{"formula": "WO3", "sg": "R3m", "xc": "r2SCAN meta-GGA", "compression modulus [GPa]": 165, "experiment": "WO3 (P21/c): bulk modulus = 27 GPa"}
{"formula": "GdAgO₃", "sg": "Pbcm, orthorhombic", "xc": "r2SCAN meta-GGA", "compression modulus [GPa]": 124}
{"formula": "Ni₃Be₂Zn", "sg": "P-3m1, trigonal", "xc": "r2SCAN meta-GGA", "compression modulus [GPa]": 184}
{"formula": "ferroelectric BaAl₂O₄", "xc": "r2SCAN meta-GGA", "compression modulus [GPa]": 92}